Calculated properties

AuCu₄Pd₁₅ in P4/mmm, #123
functional: r2SCAN
L* (CIELAB colour): 85
a* value: 1
b*: 2
colour coordinate C* (CIELAB): 3